{"compound": "trigonal CaSn2Te3", "space_group": "P-3m1, #164", "method": "DFT-HSE06", "formation energy [eV per atom]": -0.76}
{"compound": "Co2NbSi2", "space_group": "I4/mmm", "system": "+1.6% biaxial strain in the (100) plane", "method": "SevenNet-l3i5 (machine-learned potential)", "lowest optical phonon at the zone centre (negative if imaginary) [cm⁻¹]": 155.4}
{"compound": "HfZrN2O", "space_group": "I4mm", "system": "+1.5% uniaxial strain along [110]", "method": "DFT-r2SCAN", "mean transverse strain [%]": -0.309}
{"compound": "orthorhombic Ga3AlAsSb3", "space_group": "Pmm2, #25", "method": "DFT-HSE06", "calculated smallest direct gap [eV]": 0.948}